With vdW-DF-cx, we obtain for In2ZrBr6 (space group P4/mnc) a ρ of 4.77 g/cm^3 and an E_compound − E_competing phases of 7 meV atom⁻¹.
With DFT (r2SCAN), we obtain for Ta2AlLi7O10 (space group P-1) a ρ of 5.50 g/cm^3, an E_compound − E_competing phases of 16 meV atom⁻¹ and an atomisation energy per atom of 5.69 eV/atom.